DFT results

According to r²SCAN, Cs2C3HO3N3·2H2O (space group Imm2, No. 44) has a nearest neighbours (O–H) of 0.98 Å, a nearest neighbours (N–H) of 1.02 Å, a nearest neighbours (C–O) of 1.26 Å, a nearest neighbours (C–N) of 1.33 Å and a nearest neighbours (Cs–O) of 3.20 Å. At the r²SCAN level, CoPd6Cu5 (space group Immm) shows a mean Bader charge (Co) of 0.57 e, a mean Bader charge (Pd) of -0.29 e and a mean Bader charge (Cu) of 0.24 e. According to r²SCAN, CsAuF6 (space group R-3, No. 148) has an electrons per atom (filled shells, Cs 5p) of 6.0, a band centre from the valence band top (filled shells, Cs 5p) of -3.82 eV, an electrons per atom (filled shells, Au 5d) of 7.9, a band centre from the valence band top (filled shells, Au 5d) of -4.89 eV, an electrons per atom (filled shells, F 2p) of 5.5 and a band centre from the valence band top (filled shells, F 2p) of -1.90 eV. At the r²SCAN level, UPd2Ge2 (space group I4/mmm, No. 139) shows a plasma frequency of 3.25 eV, a rms Fermi velocity of 3.41 ×10⁵ m/s, a resistivity times mean free path of 16.8 ×10⁻¹⁶ Ω m², a lowest plasma frequency of 3.00 eV, a highest plasma frequency of 3.70 eV and a resistivity times mean free path along best axis of 13.8 ×10⁻¹⁶ Ω m². At the r²SCAN shifted to the HSE06 gap level, La2ScVS6 (space group P21/c) shows a refractive index at 589 nm (at 23° from c) of 2.42, a refractive index at 589 nm (along b) of 2.45 and a refractive index at 589 nm (at 11° from a) of 2.73. At the r²SCAN level, Ba5Ga2Al3Ge (space group P-6m2, No. 187) shows a bulk modulus of 35 GPa. According to r²SCAN, Ti2Ta3Nb2 (space group C2/m, No. 12) has a permittivity at 633 nm (ε1) of -4.7 and a permittivity at 633 nm (ε2) of 11. At the r²SCAN level, Zr6RhP2 (space group P-62m, No. 189) shows a states at the Fermi level of 0.93 per eV per atom. According to r²SCAN, HfPd5In2 (space group I4/mmm, No. 139) has an interband ε2 (0.5 eV) of 21, an interband ε2 (0.75 eV) of 24, an interband ε2 (1 eV) of 27, an interband ε2 (1.25 eV) of 29, an interband ε2 (1.5 eV) of 19 and an interband ε2 (2 eV) of 24. At the r²SCAN+rVV10 level, Pb6Bi2Po2S7 (space group R-3m, No. 166) shows a mean Bader charge (Pb) of 1.06 e, a mean Bader charge (Bi) of 0.83 e, a mean Bader charge (Po) of -0.33 e and a mean Bader charge (S) of -1.05 e. At the r²SCAN level, Fe5Ni5Ir2 (space group C2/m) shows a sizes of spin moments (with spin-orbit coupling, Ir) of 0.56 μB and a net spin moment (with spin-orbit coupling) of 19.86 μB per formula unit. According to r²SCAN, BaCa2Zn2Si2 (space group R-3m, No. 166) has a states at the Fermi level of 0.38 per eV per atom.